Simulation summary

MgCl<sub>2</sub>(10-14) slab, top Mg atom (originally bonded to 5 Cl), 1.56 nm² cell; r2SCAN+rVV10; net Bader charge on the Mg atom 1.74 e; smallest bond length linking the magnesium atom to the surface 2.39 Å